BaPtC3 (P6/mmm) was studied in DFT (r2SCAN), where its electrical resistivity due to phonon scattering at room temperature in the direction of highest conductivity, calculated with r²SCAN equals 4.45 μΩ·cm, its ρ$_{max}$/ρ$_{min}$ over crystal directions in r2SCAN equals 21.94, its Ziman resistivity ρ$_e$-ph at T = 77 K (r²SCAN) equals 1.04 μΩ·cm, its r2SCAN relative temperature coefficient of the electron-phonon resistivity, d(ln ρ)/dT, at room temperature equals 0.511 % per K, its electron transport lifetime τ$_{tr}$ at room temperature (Drude model, r2SCAN) equals 44.0 fs and its plasma energy ħω_p (r2SCAN) equals 4.13 eV.
Ni2ZrAl (Fm-3m) was studied in DFT (r2SCAN), where its electrical resistivity due to phonon scattering at room temperature in the direction of highest conductivity, calculated with r²SCAN equals 57.94 μΩ·cm, its ρ$_{max}$/ρ$_{min}$ over crystal directions in r2SCAN equals 1, its Ziman resistivity ρ$_e$-ph at T = 77 K (r²SCAN) equals 12.17 μΩ·cm, its r2SCAN relative temperature coefficient of the electron-phonon resistivity, d(ln ρ)/dT, at room temperature equals 0.35 % per K, its electron transport lifetime τ$_{tr}$ at room temperature (Drude model, r2SCAN) equals 4.1 fs and its plasma energy ħω_p (r2SCAN) equals 4.53 eV.
Tc$_2$NbGe (Fm$\bar{3}$m) was studied in DFT (r2SCAN), where its electrical resistivity due to phonon scattering at room temperature in the direction of highest conductivity, calculated with r²SCAN equals 13.23 μΩ·cm, its ρ$_{max}$/ρ$_{min}$ over crystal directions in r2SCAN equals 1, its Ziman resistivity ρ$_e$-ph at T = 77 K (r²SCAN) equals 1.67 μΩ·cm, its r2SCAN relative temperature coefficient of the electron-phonon resistivity, d(ln ρ)/dT, at room temperature equals 0.373 % per K, its electron transport lifetime τ$_{tr}$ at room temperature (Drude model, r2SCAN) equals 19.8 fs and its plasma energy ħω_p (r2SCAN) equals 4.32 eV.
Within DFT (r2SCAN), Pd$_2$Li$_3$ (R$\bar{3}$m) is found to have an electrical resistivity due to phonon scattering at room temperature in the direction of highest conductivity, calculated with r²SCAN of 6.56 μΩ·cm, a ρ$_{max}$/ρ$_{min}$ over crystal directions in r2SCAN of 1.74, a Ziman resistivity ρ$_e$-ph at T = 77 K (r²SCAN) of 1.59 μΩ·cm, a r2SCAN relative temperature coefficient of the electron-phonon resistivity, d(ln ρ)/dT, at room temperature of 0.373 % per K, an electron transport lifetime τ$_{tr}$ at room temperature (Drude model, r2SCAN) of 22.8 fs and a plasma energy ħω_p (r2SCAN) of 4.84 eV.
Ni3Pb2S2 (R-3m) was studied in DFT (r2SCAN), where its electrical resistivity due to phonon scattering at room temperature in the direction of highest conductivity, calculated with r²SCAN equals 82.85 μΩ·cm.
Within DFT (r2SCAN), Y$_2$AsS (R$\bar{3}$m) is found to have an electrical resistivity due to phonon scattering at room temperature in the direction of highest conductivity, calculated with r²SCAN of 16.41 μΩ·cm, a ρ$_{max}$/ρ$_{min}$ over crystal directions in r2SCAN of 1.15, a Ziman resistivity ρ$_e$-ph at T = 77 K (r²SCAN) of 2.54 μΩ·cm, a r2SCAN relative temperature coefficient of the electron-phonon resistivity, d(ln ρ)/dT, at room temperature of 0.37 % per K, an electron transport lifetime τ$_{tr}$ at room temperature (Drude model, r2SCAN) of 10.9 fs and a plasma energy ħω_p (r2SCAN) of 5.00 eV.
L12 Pb$_3$La (Pm$\bar{3}$m) was studied in DFT (r2SCAN), where its electrical resistivity due to phonon scattering at room temperature in the direction of highest conductivity, calculated with r²SCAN equals 23.70 μΩ·cm.
Within DFT (r2SCAN), MgPt4AlSi (P4/mmm) is found to have an electrical resistivity due to phonon scattering at room temperature in the direction of highest conductivity, calculated with r²SCAN of 3.61 μΩ·cm, a ρ$_{max}$/ρ$_{min}$ over crystal directions in r2SCAN of 1.56, a Ziman resistivity ρ$_e$-ph at T = 77 K (r²SCAN) of 0.82 μΩ·cm, a r2SCAN relative temperature coefficient of the electron-phonon resistivity, d(ln ρ)/dT, at room temperature of 0.366 % per K, an electron transport lifetime τ$_{tr}$ at room temperature (Drude model, r2SCAN) of 22.8 fs and a plasma energy ħω_p (r2SCAN) of 6.73 eV.
Within DFT (r2SCAN), Ru$_2$LaGeSi (I4mm) is found to have an electrical resistivity due to phonon scattering at room temperature in the direction of highest conductivity, calculated with r²SCAN of 10.79 μΩ·cm, a ρ$_{max}$/ρ$_{min}$ over crystal directions in r2SCAN of 2.55, a Ziman resistivity ρ$_e$-ph at T = 77 K (r²SCAN) of 2.83 μΩ·cm, a r2SCAN relative temperature coefficient of the electron-phonon resistivity, d(ln ρ)/dT, at room temperature of 0.37 % per K, a Drude scattering time τ at room temperature of 16.2 fs and a plasma energy ħω_p (r2SCAN) of 4.08 eV.
ScBe2P2 (P-3m1) was studied in DFT (r2SCAN), where its electrical resistivity due to phonon scattering at room temperature in the direction of highest conductivity, calculated with r²SCAN equals 13.62 μΩ·cm, its ρ$_{max}$/ρ$_{min}$ over crystal directions in r2SCAN equals 3.98, its Ziman resistivity ρ$_e$-ph at T = 77 K (r²SCAN) equals 1.62 μΩ·cm, its relative temperature coefficient of the electron-phonon resistivity, d(ln ρ)/dT, at room temperature equals 0.419 % per K, its electron transport lifetime τ$_{tr}$ at room temperature (Drude model, r2SCAN) equals 12.6 fs and its plasma energy ħω_p (r2SCAN) equals 4.62 eV.
Within DFT (r2SCAN), ThCr2Si2-type Ir$_2$YSi$_2$ is found to have an electrical resistivity due to phonon scattering at room temperature in the direction of highest conductivity, calculated with r²SCAN of 11.27 μΩ·cm, a ρ$_{max}$/ρ$_{min}$ over crystal directions in r2SCAN of 2.24, a Ziman resistivity ρ$_e$-ph at T = 77 K (r²SCAN) of 2.49 μΩ·cm, a r2SCAN relative temperature coefficient of the electron-phonon resistivity, d(ln ρ)/dT, at room temperature of 0.385 % per K, an electron transport lifetime τ$_{tr}$ at room temperature (Drude model, r2SCAN) of 13.7 fs and a plasma energy ħω_p (r2SCAN) of 4.48 eV.
Within DFT (r2SCAN), CoNiSiP (Pmc21) is found to have an electrical resistivity due to phonon scattering at room temperature in the direction of highest conductivity, calculated with r²SCAN of 13.62 μΩ·cm, a ρ$_{max}$/ρ$_{min}$ over crystal directions in r2SCAN of 2.84, an electron-phonon resistivity at 77 K in the Ziman approximation of 2.03 μΩ·cm, a r2SCAN relative temperature coefficient of the electron-phonon resistivity, d(ln ρ)/dT, at room temperature of 0.396 % per K, an electron transport lifetime τ$_{tr}$ at room temperature (Drude model, r2SCAN) of 15.4 fs and a plasma energy ħω_p (r2SCAN) of 4.01 eV.
Within DFT (r2SCAN), Al$_2$PdLi (Fm$\bar{3}$m) is found to have an electrical resistivity due to phonon scattering at room temperature in the direction of highest conductivity, calculated with r²SCAN of 5.79 μΩ·cm, a ρ$_{max}$/ρ$_{min}$ over crystal directions in r2SCAN of 1, a Ziman resistivity ρ$_e$-ph at T = 77 K (r²SCAN) of 0.69 μΩ·cm, a relative temperature coefficient of the electron-phonon resistivity, d(ln ρ)/dT, at room temperature of 0.394 % per K, an electron transport lifetime τ$_{tr}$ at room temperature (Drude model, r2SCAN) of 16.0 fs and a plasma energy ħω_p (r2SCAN) of 7.27 eV.
PaThB$_4$C$_2$ (Pmm2) was studied in DFT (r2SCAN), where its electrical resistivity due to phonon scattering at room temperature in the direction of highest conductivity, calculated with r²SCAN equals 17.57 μΩ·cm, its ρ$_{max}$/ρ$_{min}$ over crystal directions in r2SCAN equals 2.37, its Ziman resistivity ρ$_e$-ph at T = 77 K (r²SCAN) equals 1.93 μΩ·cm, its r2SCAN relative temperature coefficient of the electron-phonon resistivity, d(ln ρ)/dT, at room temperature equals 0.48 % per K, its electron transport lifetime τ$_{tr}$ at room temperature (Drude model, r2SCAN) equals 19.2 fs and its plasma energy ħω_p (r2SCAN) equals 3.28 eV.
Within DFT (r2SCAN), PdNaH$_3$ (Pm$\bar{3}$m) is found to have an electrical resistivity due to phonon scattering at room temperature in the direction of highest conductivity, calculated with r²SCAN of 2.27 μΩ·cm, a ρ$_{max}$/ρ$_{min}$ over crystal directions in r2SCAN of 1, a Ziman resistivity ρ$_e$-ph at T = 77 K (r²SCAN) of 0.10 μΩ·cm, a r2SCAN relative temperature coefficient of the electron-phonon resistivity, d(ln ρ)/dT, at room temperature of 0.879 % per K, an electron transport lifetime τ$_{tr}$ at room temperature (Drude model, r2SCAN) of 46.2 fs and a plasma energy ħω_p (r2SCAN) of 6.84 eV.
Hf$_2$CBi (P6$_3$/mmc) was studied in DFT (r2SCAN), where its electrical resistivity due to phonon scattering at room temperature in the direction of highest conductivity, calculated with r²SCAN equals 14.57 μΩ·cm.
KHg2-type Al$_2$Sr was studied in DFT (r2SCAN), where its electrical resistivity due to phonon scattering at room temperature in the direction of highest conductivity, calculated with r²SCAN equals 16.82 μΩ·cm, its ρ$_{max}$/ρ$_{min}$ over crystal directions in r2SCAN equals 2.79, its Ziman resistivity ρ$_e$-ph at T = 77 K (r²SCAN) equals 3.48 μΩ·cm, its r2SCAN relative temperature coefficient of the electron-phonon resistivity, d(ln ρ)/dT, at room temperature equals 0.379 % per K, its electron transport lifetime τ$_{tr}$ at room temperature (Drude model, r2SCAN) equals 30.8 fs and its plasma energy ħω_p (r2SCAN) equals 2.40 eV.
Within DFT (r2SCAN), PtBaGe$_3$ (I4mm) is found to have an electrical resistivity due to phonon scattering at room temperature in the direction of highest conductivity, calculated with r²SCAN of 18.70 μΩ·cm, a ρ$_{max}$/ρ$_{min}$ over crystal directions in r2SCAN of 1.51, a Ziman resistivity ρ$_e$-ph at T = 77 K (r²SCAN) of 3.62 μΩ·cm, a r2SCAN relative temperature coefficient of the electron-phonon resistivity, d(ln ρ)/dT, at room temperature of 0.355 % per K, an electron transport lifetime τ$_{tr}$ at room temperature (Drude model, r2SCAN) of 10.7 fs and a plasma energy ħω_p (r2SCAN) of 4.65 eV.
Within DFT (r2SCAN), Nb3Ru (Fm-3m) is found to have an electrical resistivity due to phonon scattering at room temperature in the direction of highest conductivity, calculated with r²SCAN of 9.83 μΩ·cm, a ρ$_{max}$/ρ$_{min}$ over crystal directions in r2SCAN of 1, an electron-phonon resistivity at 77 K in the Ziman approximation of 1.15 μΩ·cm, a r2SCAN relative temperature coefficient of the electron-phonon resistivity, d(ln ρ)/dT, at room temperature of 0.38 % per K, an electron transport lifetime τ$_{tr}$ at room temperature (Drude model, r2SCAN) of 14.2 fs and a plasma energy ħω_p (r2SCAN) of 5.93 eV.
Within DFT (r2SCAN), AuYSi (P$\bar{6}$m2) is found to have an electrical resistivity due to phonon scattering at room temperature in the direction of highest conductivity, calculated with r²SCAN of 29.58 μΩ·cm, a ρ$_{max}$/ρ$_{min}$ over crystal directions in r2SCAN of 1.28, a Ziman resistivity ρ$_e$-ph at T = 77 K (r²SCAN) of 5.62 μΩ·cm, a r2SCAN relative temperature coefficient of the electron-phonon resistivity, d(ln ρ)/dT, at room temperature of 0.359 % per K, an electron transport lifetime τ$_{tr}$ at room temperature (Drude model, r2SCAN) of 7.4 fs and a plasma energy ħω_p (r2SCAN) of 4.56 eV.
Within DFT (r2SCAN), IrLaSiH (P4/nmm) is found to have an electrical resistivity due to phonon scattering at room temperature in the direction of highest conductivity, calculated with r²SCAN of 42.97 μΩ·cm.
Within DFT (r2SCAN), Ir2P (Fm-3m) is found to have an electrical resistivity due to phonon scattering at room temperature in the direction of highest conductivity, calculated with r²SCAN of 3.83 μΩ·cm, a ρ$_{max}$/ρ$_{min}$ over crystal directions in r2SCAN of 1, a Ziman resistivity ρ$_e$-ph at T = 77 K (r²SCAN) of 0.62 μΩ·cm, a r2SCAN relative temperature coefficient of the electron-phonon resistivity, d(ln ρ)/dT, at room temperature of 0.37 % per K, an electron transport lifetime τ$_{tr}$ at room temperature (Drude model, r2SCAN) of 20.3 fs and a plasma energy ħω_p (r2SCAN) of 7.94 eV.
Within DFT (r2SCAN), Sc$_3$CBi (Pm$\bar{3}$m) is found to have an electrical resistivity due to phonon scattering at room temperature in the direction of highest conductivity, calculated with r²SCAN of 34.77 μΩ·cm, a ρ$_{max}$/ρ$_{min}$ over crystal directions in r2SCAN of 1, a Ziman resistivity ρ$_e$-ph at T = 77 K (r²SCAN) of 5.02 μΩ·cm, a r2SCAN relative temperature coefficient of the electron-phonon resistivity, d(ln ρ)/dT, at room temperature of 0.382 % per K, an electron transport lifetime τ$_{tr}$ at room temperature (Drude model, r2SCAN) of 8.0 fs and a plasma energy ħω_p (r2SCAN) of 4.19 eV.
Within DFT (r2SCAN), ZrScCN (P4/mmm) is found to have an electrical resistivity due to phonon scattering at room temperature in the direction of highest conductivity, calculated with r²SCAN of 14.24 μΩ·cm, a ρ$_{max}$/ρ$_{min}$ over crystal directions in r2SCAN of 1.49, a Ziman resistivity ρ$_e$-ph at T = 77 K (r²SCAN) of 0.73 μΩ·cm, a relative temperature coefficient of the electron-phonon resistivity, d(ln ρ)/dT, at room temperature of 0.51 % per K, an electron transport lifetime τ$_{tr}$ at room temperature (Drude model, r2SCAN) of 42.1 fs and a plasma energy ħω_p (r2SCAN) of 2.70 eV.
Within DFT (r2SCAN), FeTi (Pm$\bar{3}$m) is found to have an electrical resistivity due to phonon scattering at room temperature in the direction of highest conductivity, calculated with r²SCAN of 6.61 μΩ·cm, a ρ$_{max}$/ρ$_{min}$ over crystal directions in r2SCAN of 1, a Ziman resistivity ρ$_e$-ph at T = 77 K (r²SCAN) of 0.54 μΩ·cm, a relative temperature coefficient of the electron-phonon resistivity, d(ln ρ)/dT, at room temperature of 0.408 % per K, an electron transport lifetime τ$_{tr}$ at room temperature (Drude model, r2SCAN) of 53.7 fs and a plasma energy ħω_p (r2SCAN) of 3.71 eV.
Cd$_3$Mg$_3$Sc$_2$ (R3m) was studied in DFT (r2SCAN), where its electrical resistivity due to phonon scattering at room temperature in the direction of highest conductivity, calculated with r²SCAN equals 12.97 μΩ·cm, its ρ$_{max}$/ρ$_{min}$ over crystal directions in r2SCAN equals 1.1, its Ziman resistivity ρ$_e$-ph at T = 77 K (r²SCAN) equals 2.29 μΩ·cm, its r2SCAN relative temperature coefficient of the electron-phonon resistivity, d(ln ρ)/dT, at room temperature equals 0.358 % per K, its electron transport lifetime τ$_{tr}$ at room temperature (Drude model, r2SCAN) equals 18.3 fs and its plasma energy ħω_p (r2SCAN) equals 4.48 eV.
Within DFT (r2SCAN), Ni2AlSi (P63/mmc) is found to have an electrical resistivity due to phonon scattering at room temperature in the direction of highest conductivity, calculated with r²SCAN of 4.91 μΩ·cm.
Within DFT (r2SCAN), permingeatite (Cu$_3$SbSe$_4$) is found to have an electrical resistivity due to phonon scattering at room temperature in the direction of highest conductivity, calculated with r²SCAN of 66.68 μΩ·cm.
Within DFT (r2SCAN), AlB2-type VB$_2$ is found to have an electrical resistivity due to phonon scattering at room temperature in the direction of highest conductivity, calculated with r²SCAN of 6.42 μΩ·cm, a ρ$_{max}$/ρ$_{min}$ over crystal directions in r2SCAN of 1.43, an electron-phonon resistivity at 77 K in the Ziman approximation of 0.31 μΩ·cm, a r2SCAN relative temperature coefficient of the electron-phonon resistivity, d(ln ρ)/dT, at room temperature of 0.49 % per K, an electron transport lifetime τ$_{tr}$ at room temperature (Drude model, r2SCAN) of 16.0 fs and a plasma energy ħω_p (r2SCAN) of 6.16 eV.
Within DFT (r2SCAN), B2 AgMg is found to have an electrical resistivity due to phonon scattering at room temperature in the direction of highest conductivity, calculated with r²SCAN of 3.74 μΩ·cm.
Within DFT (r2SCAN), CaSiH (R$\bar{3}$m) is found to have an electrical resistivity due to phonon scattering at room temperature in the direction of highest conductivity, calculated with r²SCAN of 65.24 μΩ·cm, a ρ$_{max}$/ρ$_{min}$ over crystal directions in r2SCAN of 3.84, a Ziman resistivity ρ$_e$-ph at T = 77 K (r²SCAN) of 9.27 μΩ·cm, a relative temperature coefficient of the electron-phonon resistivity, d(ln ρ)/dT, at room temperature of 0.45 % per K, an electron transport lifetime τ$_{tr}$ at room temperature (Drude model, r2SCAN) of 15.4 fs and a plasma energy ħω_p (r2SCAN) of 1.92 eV.
Within DFT (r2SCAN), Au$_3$MgSc (I4mm) is found to have an electrical resistivity due to phonon scattering at room temperature in the direction of highest conductivity, calculated with r²SCAN of 11.38 μΩ·cm, a ρ$_{max}$/ρ$_{min}$ over crystal directions in r2SCAN of 3.95, a Ziman resistivity ρ$_e$-ph at T = 77 K (r²SCAN) of 3.02 μΩ·cm, a r2SCAN relative temperature coefficient of the electron-phonon resistivity, d(ln ρ)/dT, at room temperature of 0.35 % per K, an electron transport lifetime τ$_{tr}$ at room temperature (Drude model, r2SCAN) of 12.5 fs and a plasma energy ħω_p (r2SCAN) of 5.09 eV.